We ran PySCF (B3LYP, small basis) on Me2Ge(H)NMe2 at 350 °C and found that its saddle energy on oxide is 0.17 eV, its reaction energy on oxide is -0.54 eV, its log10 of the selectivity for oxide is 8.30 and its log10 of the exposure that coats the hole, in Pa·s is 3.88.
We ran our DFT code (PBE-D3) on N,N,N′,N′,N′′,N′′,1-heptamethylsilanetriamine at 350 °C and found that its saddle energy on oxide is 0.34 eV, its reaction energy on oxide is -0.74 eV and its log10 of the slower surface's coated share is -5.90.
When Me2Ge(H)NMe2 at 100 °C is calculated with our DFT code (PBE-D3), the saddle energy on oxide is -0.11 eV, the reaction energy on oxide is -0.48 eV and the log10 of the selectivity for oxide is 10.8.
When (dimethylamino)(methyl)(2,2,2-trifluoroethoxy)borane at 250 °C is calculated with B3LYP-D3(BJ), the saddle energy on oxide is 0.42 eV and the reaction energy on oxide is -0.23 eV.
We ran B3LYP-D3(BJ) on the methyl silyl ether Me(tert-Bu)2Si–OMe at 350 °C and found that its saddle energy on oxide is 1.13 eV and its reaction energy on oxide is -0.45 eV.